Calculated properties

Within LDA, the (100) surface of USiS (space group P4/nmm) (5.6 Å film) is found to have a magnetic moment per atom of 0.56 Bohr magnetons per atom.